Calculated properties

[rev-vdW-DF2] amorphous SiO2 surface model (OH coverage = 4.1 nm⁻²), band of the antisymmetric deformation of SiH3 bonded to O (2 modes per cell) at the reacting site before the step O-H* + O-SiH3* → (O)2SiH2* + H2 (earlier: SiH3(NiPr2) binds at O-H and loses NiPr2 as HNiPr2), cell area 1.5 nm² (remark: such values missed their lab check in r2SCAN+rVV10; one small patch, and a learned potential made the glass): ω_harm (intensity-weighted mean) = 928 cm^-1
[r2SCAN+rVV10] clean Si(111)-2×2 with adatoms, band of the rock of SiH3 bonded to Si (2 modes per cell) at the reacting site after the step Si2H6(g) → Si2H5* + H* (at an adatom and the nearest rest atom (bare Si and bare Si)), cell area 1.5 nm² (remark: the product may have lower forms): ω_harm (intensity-weighted mean) = 503 cm^-1, harmonic wavenumber after deuteration (H → D) = 413 cm^-1